| Crystal | Symmetry | System | Theory | Remark | Result |
|---|---|---|---|---|---|
| HgCdZn2Te4 | P-4m2 | - | rev-vdW-DF2 | - | calculated electronic band gap 0.3 eV |
| cubic La6LuScO2 | No. 225 | +1% (001) biaxial strain | MACE-MPA-0 (machine-learned potential) | - | V/N 27 Å³ per atom |
| rhombohedral NaAuF6 | No. 148 | - | PBEsol | - | E_f -1.5 eV/atom |
| rhombohedral Fe7Ni | No. 166 | - | r²SCAN | - | calculated electronic band gap 0.0 eV |
| cubic IrPdCuAl | No. 216 | - | GAM | - | bulk modulus 174 GPa |
| orthorhombic MnCo | No. 51 | - | HSE12 | without LO-TO splitting | highest Γ-point phonon frequency 323 cm-1 |
| trigonal GaAl2P2As | No. 156 | uniaxial strain ∥ [11-20]: +2%, transverse dimensions constant | r²SCAN | - | mean NN distance 2.388 angstrom; shortest Ga–neighbor distance in the first coordination shell 2.394 angstrom; distance from Ga to its farthest first-shell neighbor 2.460 angstrom |
| monoclinic MgCd2SbClI2 | No. 6 | - | HSE06 | - | electron effective mass m* 0.24 mₑ |
| monoclinic Zn4TaNbN6 | No. 5 | - | HSE06 | - | electron effective mass m* 0.69 mₑ |
| orthorhombic Co10TiAl | No. 44 | - | BLYP | doubtful | net spin moment 1.0 μB per atom |
| trigonal MoSiGe | No. 153 | -0.75% (0001) biaxial strain | HISS | - | V/N 14 Å³ per atom |
| orthorhombic LaNiO3 | No. 74 | [010]–[001] shear strain: +2.25% | r2SCAN+SOC | - | electronic DOS in a window of about ±0.2 eV centered on the Fermi energy 0.289 states/eV per atom; strain-induced change in total energy 1.629 meV atom⁻¹; τ_shear 2.085 GPa |
| triclinic AsTeS2 | No. 1 | - | r2SCAN+D3(BJ) | without LO-TO splitting | highest Γ-point phonon frequency 374 cm-1 |
| orthorhombic bromine(I) chloride | No. 63 | -1% (100) biaxial strain | r2SCAN+D3(BJ) | doubtful: it relaxed to a cell whose proportions differ from the given one's by over 8% | V/N 29 Å³ per atom |
| monoclinic Na2TiCrS4 | No. 10 | same cell size and shape as Na2TiCrSe4 | HSE06 | - | largest local magnetic moment (spin contribution) 3.156 μ_B |
| trigonal MnSeTe | No. 156 | - | rVV10 | without LO-TO splitting | highest Γ-point phonon frequency 240 cm-1 |
| tetragonal SrMg2InZn | No. 107 | - | PBEsol | - | bulk modulus 39 GPa |
| tetragonal Cs2NaNbSe4 | No. 121 | - | AM05 | - | lowest optical phonon frequency at Γ (imaginary shown as negative) 27.51 cm-1 |
| SnGeS4 | I-4 | +4.5% biaxial strain in the (100) plane | LDA | - | strain-induced change in total energy 14.10 meV atom⁻¹; half-trace of the in-plane stress tensor (compression negative) 2.053 GPa |
| eta-Ti3N2 | R-3m | - | r²SCAN | - | V/N 11 Å³ per atom |
| BeHF | I212121 | -3% biaxial strain in the (100) plane | r²SCAN | - | strain-induced change in total energy 4.236 meV atom⁻¹; half-trace of the in-plane stress tensor (compression negative) -2.273 GPa |
| orthorhombic Hf2AlSi2 | No. 71 | -1.6% (010) biaxial strain | SG4 | - | V/N 16 Å³ per atom |
| trigonal ordered Sc0.5Al0.5N | No. 156 | -2.4% (0001) biaxial strain | PBEsol | - | V/N 12 Å³ per atom |
| tetragonal MgTiGa2 | No. 123 | - | PBEsol+DMFT | - | largest screened d-shell local moment in the paramagnetic phase 0.235 μ_B; max. d-shell μ_inst 1.690 μ_B; quasiparticle mass renormalization 1.268 |